DFT results

interstitial H near the interface of Al2O3 on cation-terminated In0.5Ga0.5As(001) (7.3 Å into the In0.5Ga0.5As from interface 1, the upper cation-terminated (001) face of In0.5Ga0.5As against Al2O3, bonded to 1 As at charge +1, bonded to 1 Ga at charge -1) was studied in HSE (remark: one site in one model; shallow levels aren't counted), where its stable charge across the gap of In0.5Ga0.5As equals 1 e.